| formula | space group | case | method | result |
|---|---|---|---|---|
| intermetallic MgScAu$_{2}$ | P6$_{3}$/mmc | (11$\bar{2}$0) facet, 11.3 Å film | optPBE-vdW | work function Φ 4.11 eV |
| AsGeSe | - | substitutional P impurity at the As site in a sheet, 1 in 12 | r2SCAN meta-GGA | E$_{vac}$ − E$_{VBM}$ 4.94 eV |